| Compound | System | Method | Shortest bond length from Fe to the ligand's phosphoryl O [Å] | Longest bond length from Fe to the ligand's phosphoryl O [Å] | Shortest Fe–Ow bond distance [Å] | d_max(Fe–OH2) [Å] |
|---|---|---|---|---|---|---|
| [Fe(C₂H₄O₇P₂)(H₂O)₄]²⁻ in aqueous solution | octahedral, quintet, ligand bound by 2 phosphoryl O, protonated at alcohol O; ligand, in any protonation state: 1-hydroxyethane-1,1-diphosphonate | B3LYP-D4/C-PCM with no outer waters | 2.012 | 2.122 | 2.202 | 2.257 |